Simulation summary

r²SCAN on r²SCAN+rVV10 geometries predicts that a surface Zr atom (bonded to 6 O, and to I of the adsorbate; 1.4 Å below the adsorbate-free surface's top heavy atom; one of 4 alike) beside reacted TiI4 (split into I3Ti (on O and Zr) and I (on Zr)) on ZrO2(-111) (monoclinic, clean surface) (adsorbate coverage of 0.75 per nm²) (remark: other products may be lower) has a Bader charge on Zr in the ground state of 2.60 e, a Bader charge on core-ionised Zr, counting the hole's positive charge of 2.60 e and a max–min spread in initial-state Zr 3d5/2 chemical shifts among like atoms of 0.41 eV.
r²SCAN on r²SCAN+rVV10 geometries gives a Zr atom (in C7H12NOZr; bonded to O, N and 5 C, and to 3 O of the surface) of the adsorbed product of the step O-Zr(C5H5)(NMe2)2* + H2O → O-Zr(C5H5)(NMe2)(OH)* + HNMe2 (earlier: ZrCp(NMe2)3 binds at O-H and loses NMe2 as HNMe2) on hexagonal La2O3(0001) hydroxylated to 10.0 OH groups/nm² (adsorbate coverage of 0.83 per nm²) (remark: one of several forms of this termination; the surface is metastable, as it has a lower form; the product may have lower forms) a Bader charge on Zr in the ground state of 2.51 e.
r²SCAN gives a P substitutional on Si neighboring a vacant Zr site (P_Si–Va_Zr) in ZrSiO4 (zirconium silicate) (I41/amd) (charge -1, atom: Zr with 7 O at 2.08 to 2.22 Å, 3.5 Å from the defect) a ground-state Bader charge of Zr of 2.75 e and a Bader charge difference Δq of Zr (defective minus pristine crystal) of 0.00 e.